Simulation summary

Q: What does r2SCAN meta-GGA give for hexagonal C₄GaReV₄ (P6̄m2)?
A: The formation energy from the elements is -0.48 eV per atom.

Q: What does r2SCAN+rVV10 give for Rb2CuBeBr6 (P21/m)?
A: The formation energy from the elements is -1.29 eV per atom.

Task: estimate the HSEsol result for tetragonal CdNaRbTe₂ (I4̄m2).
Answer: formation energy from the elements -0.90 eV per atom

Task: estimate the r2SCAN meta-GGA result for rhombohedral ClMg₂N₃Y₂ (R3̄m).
Answer: formation energy from the elements -1.65 eV per atom

Q: What does r2SCAN+rVV10 give for K2Pt5Cl12 (P-1)?
A: The formation energy from the elements is -0.91 eV per atom.

Q: What does r2SCAN+U give for AgNiFeF6 (P42/mmc)?
A: The formation energy from the elements is -2.17 eV per atom.

Q: What does r2SCAN+rVV10 give for Rb4CdAs2 (R-3m)?
A: The formation energy from the elements is -0.52 eV per atom.

Q: What does r2SCAN meta-GGA give for KMoS2 (P-1) (no spin)?
A: The formation energy from the elements is -1.01 eV per atom.

Q: What does r2SCAN+D4 give for monoclinic BrH₆PSi (Cm)?
A: The formation energy from the elements is -0.15 eV per atom.

Task: estimate the r2SCAN meta-GGA result for Hf2ReIr (Fm-3m).
Answer: formation energy from the elements -0.81 eV per atom

Task: estimate the r2SCAN meta-GGA result for In2Bi (P63/mmc).
Answer: formation energy from the elements 0.03 eV per atom

Q: What does r2SCAN meta-GGA give for AgMnO2 (C2/m)?
A: The formation energy from the elements is -1.42 eV per atom.

Task: estimate the r2SCAN+rVV10 result for CsCuTeSe2 (C2/c).
Answer: formation energy from the elements -0.55 eV per atom

Task: estimate the HSE06 hybrid DFT result for RbBiF6 (P312).
Answer: formation energy from the elements -2.26 eV per atom

Task: estimate the r2SCAN meta-GGA result for tetragonal Na₃O₄ (P4̄m2).
Answer: formation energy from the elements -1.01 eV per atom

Task: estimate the r2SCAN meta-GGA result for monoclinic NaPtTaTe₃ (P2₁/m).
Answer: formation energy from the elements -0.58 eV per atom

Task: estimate the r2SCAN meta-GGA result for hexagonal RbSe₂Y (P6₃/mmc).
Answer: formation energy from the elements -2.00 eV per atom

Q: What does GGA-PBE give for V13Ga3 (Fm-3)?
A: The formation energy from the elements is -0.16 eV per atom.

Q: What does r2SCAN+D4 give for As5S6Cl7 (P1)?
A: The formation energy from the elements is -0.33 eV per atom.

Q: What does r2SCAN meta-GGA give for Li7Au2As3 (Imm2) (no spin)?
A: The formation energy from the elements is -0.64 eV per atom.

Task: estimate the r2SCAN meta-GGA result for tetragonal BaBiFrO₄ (I4mm).
Answer: formation energy from the elements -1.73 eV per atom

Q: What does r2SCAN meta-GGA give for tetragonal SbVZr (I4/mmm)?
A: The formation energy from the elements is -0.54 eV per atom.

Task: estimate the GGA-PBE result for YH2 (Cmce).
Answer: formation energy from the elements -0.56 eV per atom
Experiment gives YH2 (Fm-3m) a formation enthalpy of -226 kJ/mol.

Q: What does r2SCAN meta-GGA give for hexagonal Ag₅Sr (P6/mmm)?
A: The formation energy from the elements is -0.18 eV per atom.